Simulation summary

DD-r2SCAN gives a Hf atom occupying an Al lattice site complexed with an O self-interstitial in alpha-alumina (energetically preferred configuration in each charge state) (remark: not checked against measurements) a relaxation volume at charge +2, Fermi level at the top of the valence band of 19.8 Å³ and a relaxation volume ΔV_rel of the +2 charge state, Fermi energy at the conduction band edge of 35.9 Å³.